| Crystal | Symmetry | Method | Density of states within about 0.2 eV of the Fermi level [states/eV per atom] |
|---|---|---|---|
| HfNb4N5 | I4/mmm, #139 | LDA | 0.378 |